First-principles data

crystal & space group & case & theory & result \\
\hline
MoAl & Cmmm, no. 65 & +1.5% uniaxial strain along [100] & PET-OMat-S (machine-learned potential) & lowest zone-centre optic mode frequency (negative when imaginary) 81.93 cm-1 \\
Ti3PtSi4 & P21/m & -1.2% uniaxial strain along [100] & PBEsol & density of electronic states g(E) within roughly 0.4 eV on either side of the Fermi level 0.515 states/eV per atom \\